Calculated properties

Formula, Symmetry, Functional, Minimum optical phonon frequency ω_min at the Γ point (imaginary modes negative) [cm^-1]
Li2BaCrO4, "I-42m, no. 121", DFT (PBEsol), 135.4
H3Se2, "P1, no. 1", rev-vdW-DF2, 48.82
BaZnCdGa2, "Imm2, no. 44", PET-OMAD-S (machine-learned potential), 64.61
SrB6 (strontium boride), "Pm-3m, no. 221", DFT (PBEsol), 161.2